DFT results

Calculations on the (001) monoclinic Al2BeN4Sn surface (space group Cm) with r2SCAN (remark: may be polar) yield a γ_surf of 2.00 J/m^2. With PBEsol, we obtain for trigonal Ge3Se5 (space group P-3m1) a bulk modulus B_0 of 35 GPa. Calculations on the (001) surface of ThPd3Au4 (space group P4mm) with r2SCAN yield a γ_surf of 1.02 J/m^2. Calculations on tetragonal CoNi2Se (space group P4/nmm) with r2SCAN yield a cell volume per atom of 14.5 Å^3/atom.